PBEsol run on Ti_Ru substitution at the CSL Σ9 (221)[1-10] symmetric tilt boundary in RuAl (CsCl structure), solute coverage of one atom per 0.80 nm² (remark: not checked against measurements) finished: segregation energy from a substitutional site in bulk RuAl (negative if bound) (most stable site) = -0.96 eV